DFT results

| crystal | space group | functional | result |
|---|---|---|---|
| ZrCo2Zn | Fm-3m, #225 | DFT-r2SCAN | average Bader volume of Zr 13.1 Å³; average Bader volume of Co 14.7 Å³; average Bader volume of Zn 13.2 Å³ |
| ScCuP2 | Fmm2, #42 | DFT-r2SCAN | average Bader volume of Sc 10.4 Å³; average Bader volume of Cu 11.3 Å³; average Bader volume of P 19.4 Å³ |
| BiFeTaO6 | P42nm, #102 | r²SCAN+U | average Bader volume of Bi 15.1 Å³; average Bader volume of Fe 7.8 Å³; average Bader volume of Ta 9.2 Å³; average Bader volume of O 13.3 Å³ |
| C12H12NaO12Y | C2221, #20 | r²SCAN+rVV10 | average Bader volume of Na 8.7 Å³; average Bader volume of Y 11.9 Å³; average Bader volume of H 4.0 Å³; average Bader volume of C 8.4 Å³; average Bader volume of O 16.5 Å³ |
| RbCeBeSe3 | P21/m, #11 | r²SCAN+rVV10 | average Bader volume of Rb 28.1 Å³; average Bader volume of Ce 21.1 Å³; average Bader volume of Be 2.7 Å³; average Bader volume of Se 39.9 Å³ |
| CuMnSe4 | P21/c | DFT-r2SCAN | average Bader volume of Cu 12.5 Å³; average Bader volume of Mn 12.2 Å³; average Bader volume of Se 24.4 Å³ |
| Y3P2Se | Immm, #71 | DFT-r2SCAN | average Bader volume of Y 15.3 Å³; average Bader volume of P 31.1 Å³; average Bader volume of Se 31.1 Å³ |
| Ti3NiIr2In2Ga | Amm2 | DFT-r2SCAN | average Bader volume of Ti 10.2 Å³; average Bader volume of Ni 14.6 Å³; average Bader volume of Ir 23.3 Å³; average Bader volume of In 18.3 Å³; average Bader volume of Ga 14.3 Å³ |
| Sr2Ga7Al | P-4m2, #115 | DFT-r2SCAN | average Bader volume of Sr 19.3 Å³; average Bader volume of Ga 22.3 Å³; average Bader volume of Al 14.8 Å³ |
| Ti5CN4 | R-3m, #166 | DFT-r2SCAN | average Bader volume of Ti 7.7 Å³; average Bader volume of C 12.1 Å³; average Bader volume of N 11.4 Å³ |
| Li2MgPd4Al | R-3m | DFT-r2SCAN | average Bader volume of Li 3.0 Å³; average Bader volume of Mg 5.4 Å³; average Bader volume of Pd 23.1 Å³; average Bader volume of Al 6.8 Å³ |
| Rb3CePu2S6 | C2/m | r²SCAN+rVV10 | average Bader volume of Rb 27.9 Å³; average Bader volume of Ce 20.7 Å³; average Bader volume of Pu 21.0 Å³; average Bader volume of S 33.2 Å³ |
| Sc2MgHfN | P4/mmm, #123 | DFT-r2SCAN | average Bader volume of Sc 14.3 Å³; average Bader volume of Mg 10.6 Å³; average Bader volume of Hf 36.2 Å³; average Bader volume of N 14.5 Å³ |
| Gd(SO4)(OH) | P21/c | DFT-r2SCAN | average Bader volume of Gd 14.1 Å³; average Bader volume of H 2.2 Å³; average Bader volume of S 3.3 Å³; average Bader volume of O 13.6 Å³ |
| CaMnO2 | R-3m, #166 | r²SCAN+U | average Bader volume of Ca 11.0 Å³; average Bader volume of Mn 10.3 Å³; average Bader volume of O 13.9 Å³ |
| LaMnAl4 | Cmcm, #63 | DFT-r2SCAN | average Bader volume of La 22.4 Å³; average Bader volume of Mn 21.9 Å³; average Bader volume of Al 18.2 Å³ |